[r2SCAN+rVV10] Te2Se in P63mc, self-trapped electron (remark: no self-trapped carrier was found): E_trap = 0.00 eV
[r2SCAN] SrSiN2 in P21/c, hole self-trapping: E_trap = 0.05 eV, energy level above the valence band maximum = 0.68 eV, energy cost of the lattice distortion = 0.63 eV